Al4CN2S (space group I-42m) by SevenNet-l3i5 (machine-learned potential) -> K0 153 GPa
EuAg (space group Pnma) by GGA-PBEsol -> K0 41 GPa
Ag (silver) (space group Fm-3m) by GFN1-xTB (tight binding) -> K0 112 GPa [observed: bulk modulus = 103.6 GPa (fcc, 298 K)]
CoCl2 (cobalt chloride) (space group P-3m1) by r2SCAN+rVV10 -> K0 30 GPa [observed: CoCl2 (R-3m): bulk modulus = 22.9 GPa]
Nb2V2B3 (space group C2/m) by GGA-PBEsol -> K0 196 GPa
RbKGeF6 (space group P312) by PET-MAD-S 1.6 (machine-learned potential) -> K0 20 GPa
IrAsTe (space group Pca21) by PET-MAD-S 1.6 (machine-learned potential) -> K0 134 GPa
MoCo3Si4 (space group R3) by MACE-MPA-0 (machine-learned potential) -> K0 204 GPa
Cs4Au2BiP (space group Amm2) by PET-OMat-S (machine-learned potential) -> K0 13 GPa
GaB2NSb2 (space group P3m1) by HSE06 -> K0 110 GPa
Ta9Nb2 (space group C2/m) by PET-OMAD-S (machine-learned potential) -> K0 171 GPa
Au4Ag (space group I4/m) by SevenNet-l3i5 (machine-learned potential) -> K0 125 GPa
Cs2LiCoI6 (space group P-3m1) by PET-OMat-S (machine-learned potential) -> K0 7 GPa
C14H4Se12 (space group P21) by PET-OMat-S+D3(BJ) (machine-learned potential) -> K0 14 GPa
Ta5Au3 (space group P4/mmm) by GGA-PBEsol -> K0 216 GPa
AlPd2Cu (space group P4/mmm) by r²SCAN -> K0 176 GPa
MnPtNi2 (space group P4/mmm) by GGA-PBEsol -> K0 213 GPa
Fe3Rh2PtNi2 (space group Cm) by PET-OMat-S (machine-learned potential) -> K0 138 GPa
BaPbRuGe2 (space group I4mm) by SevenNet-l3i5 (machine-learned potential) -> K0 68 GPa
NbAuGa (space group P-6m2), on the lattice of ZrAuGa by PET-MAD-S 1.6 (machine-learned potential) -> K0 106 GPa
AsI2 (space group P-1) by PBEsol+D3 -> K0 25 GPa
HfTa2W8 (space group C2/m) by r²SCAN -> K0 267 GPa
MnFeZn4 (space group Immm) by r²SCAN -> K0 109 GPa
CaSbAsO6 (space group P312) by GGA-PBEsol -> K0 114 GPa
IrPdSi2 (space group Pmc21) by MACE-MPA-0 (machine-learned potential) -> K0 170 GPa
ZrVN2 (space group P3m1) by PET-OMat-S (machine-learned potential) -> K0 231 GPa
TlOI (space group Pmmn) by r2SCAN+D3(BJ) -> K0 31 GPa
Pb4ZnSeTe4 (space group Cm) by r²SCAN -> K0 20 GPa
In2Ni3As (space group R-3m) by PET-OMat-S (machine-learned potential) -> K0 113 GPa
Y2ZrCu6 (space group P6/mmm) by PET-OMat-S (machine-learned potential) -> K0 84 GPa
Cd6Cu (space group R-3) by GGA-PBEsol (remark: doubtful: it relaxed to a cell whose proportions differ from the given one's by over 8%) -> K0 61 GPa
Ti5Al6 (space group Cmmm) by MACE-MPA-0 (machine-learned potential) -> K0 128 GPa